First-principles data

* Au1 Ti3 (space group P4/mmm): GGA-PBEsol (remark: without LO-TO splitting) highest zone-center phonon 282 cm⁻¹
* Al2 Ga1 P2 Sb1 (space group I-4m2): r²SCAN lattice constant a 4.025 Å, lattice constant c 17.15 Å, density 3.675 g/cm³, mean distance to the nearest neighbour 2.436 Å, shortest distance from Ga to its first shell of neighbours 2.409 Å, longest distance from Ga to its first shell of neighbours 2.409 Å
* Al1 In1 Sb2 (space group P-4m2): LDA volume 31.2 Å³ per atom
* O2 Sr1 Te1 Zr1 (space group P4mm): r²SCAN volume 21.5 Å³ per atom
* C1 Nb2 (space group P-31m), using the W$_2$C cell parameters: LDA density of states within about 0.2 eV of the Fermi level 0.484 states/eV per atom
* Ag2 Ge1 Mg1 Se4 (space group I-42m): evGW@r2SCAN calculated smallest direct gap 1.477 eV
* Au1 O3 Ta1 (space group R-3c): GGA-PBEsol bulk modulus 225 GPa
* Cs2 N2 S1 (space group R-3m): DD-RSH-CAM calculated smallest direct gap 3.050 eV
* Hg2 Sn1 Te4 Zn1 (space group P-4m2): r²SCAN volume 35.9 Å³ per atom
* orthorhombic ZnSiN2 (space group Pna21), +5.4% shear strain between [001] and [100]: GGA-PBEsol static dielectric constant 9.8
* Bi1 Te1 Zn1 (space group Pmn2$_1$): r²SCAN (remark: doubtful) density of states within about 0.2 eV of the Fermi level 0.354 states/eV per atom
* Ag1 Mg2 Y3 (space group P4/mmm): GGA-PBEsol (remark: without LO-TO splitting) highest zone-center phonon 230 cm⁻¹